First-principles data

Ta4GeP [P4/mcc, No. 124] | r²SCAN | ε_2 at 3 eV excluding the intraband (Drude) term: 20 | ε_2 at 5 eV excluding the intraband (Drude) term: 11
CaLa2Zn [P4/mmm, No. 123] | r²SCAN | ε_2 at 0.5 eV excluding the intraband (Drude) term: 61 | ε_2 at 0.75 eV excluding the intraband (Drude) term: 49 | ε_2 at 1 eV excluding the intraband (Drude) term: 37 | ε_2 at 1.25 eV excluding the intraband (Drude) term: 28 | ε_2 at 1.5 eV excluding the intraband (Drude) term: 25 | ε_2 at 2 eV excluding the intraband (Drude) term: 14
LiLa2Pt4Si3 [P-4m2, No. 115] | r²SCAN | ε_2 at 0.5 eV excluding the intraband (Drude) term: 55 | ε_2 at 0.75 eV excluding the intraband (Drude) term: 49 | ε_2 at 1 eV excluding the intraband (Drude) term: 28 | ε_2 at 1.25 eV excluding the intraband (Drude) term: 19 | ε_2 at 1.5 eV excluding the intraband (Drude) term: 20 | ε_2 at 2 eV excluding the intraband (Drude) term: 14
Pd6AuIn [C2/m, No. 12] | r²SCAN | ε_2 at 0.5 eV excluding the intraband (Drude) term: 55 | ε_2 at 0.75 eV excluding the intraband (Drude) term: 42 | ε_2 at 1 eV excluding the intraband (Drude) term: 36 | ε_2 at 1.25 eV excluding the intraband (Drude) term: 32 | ε_2 at 1.5 eV excluding the intraband (Drude) term: 26 | ε_2 at 2 eV excluding the intraband (Drude) term: 17
Ba5LaO6 [C2/m, No. 12] | r²SCAN | ε_2 at 3 eV excluding the intraband (Drude) term: 0.18 | ε_2 at 5 eV excluding the intraband (Drude) term: 1.5
ZrPSe [Immm, No. 71] | r²SCAN | ε_2 at 0.5 eV excluding the intraband (Drude) term: 26 | ε_2 at 0.75 eV excluding the intraband (Drude) term: 15 | ε_2 at 1 eV excluding the intraband (Drude) term: 9.4 | ε_2 at 1.25 eV excluding the intraband (Drude) term: 6.4 | ε_2 at 1.5 eV excluding the intraband (Drude) term: 5.3 | ε_2 at 2 eV excluding the intraband (Drude) term: 6.3
HoCuPb [P63mc] | r²SCAN | ε_2 at 0.5 eV excluding the intraband (Drude) term: 2.2 | ε_2 at 0.75 eV excluding the intraband (Drude) term: 4.0 | ε_2 at 1 eV excluding the intraband (Drude) term: 20 | ε_2 at 1.25 eV excluding the intraband (Drude) term: 17 | ε_2 at 1.5 eV excluding the intraband (Drude) term: 17 | ε_2 at 2 eV excluding the intraband (Drude) term: 35
InBi [Immm, No. 71] | r2SCAN+rVV10 | ε_2 at 0.5 eV excluding the intraband (Drude) term: 22 | ε_2 at 0.75 eV excluding the intraband (Drude) term: 28 | ε_2 at 1 eV excluding the intraband (Drude) term: 34 | ε_2 at 1.25 eV excluding the intraband (Drude) term: 39 | ε_2 at 1.5 eV excluding the intraband (Drude) term: 48 | ε_2 at 2 eV excluding the intraband (Drude) term: 35
Pd8Ga2Bi [C2/m, No. 12] | r²SCAN | ε_2 at 0.5 eV excluding the intraband (Drude) term: 67 | ε_2 at 0.75 eV excluding the intraband (Drude) term: 46 | ε_2 at 1 eV excluding the intraband (Drude) term: 33 | ε_2 at 1.25 eV excluding the intraband (Drude) term: 26 | ε_2 at 1.5 eV excluding the intraband (Drude) term: 22 | ε_2 at 2 eV excluding the intraband (Drude) term: 17
Co2ZnAl [P4/mmm] | r²SCAN | ε_2 at 0.5 eV excluding the intraband (Drude) term: 21 | ε_2 at 0.75 eV excluding the intraband (Drude) term: 20 | ε_2 at 1 eV excluding the intraband (Drude) term: 19 | ε_2 at 1.25 eV excluding the intraband (Drude) term: 21 | ε_2 at 1.5 eV excluding the intraband (Drude) term: 24 | ε_2 at 2 eV excluding the intraband (Drude) term: 15
Ca3PtCu [Pmmn, No. 59] | r²SCAN | ε_2 at 0.5 eV excluding the intraband (Drude) term: 33 | ε_2 at 0.75 eV excluding the intraband (Drude) term: 28 | ε_2 at 1 eV excluding the intraband (Drude) term: 23 | ε_2 at 1.25 eV excluding the intraband (Drude) term: 22 | ε_2 at 1.5 eV excluding the intraband (Drude) term: 18 | ε_2 at 2 eV excluding the intraband (Drude) term: 8.5
Sr3PtAu [Cmmm, No. 65] | r²SCAN | ε_2 at 3 eV excluding the intraband (Drude) term: 4.4 | ε_2 at 5 eV excluding the intraband (Drude) term: 5.1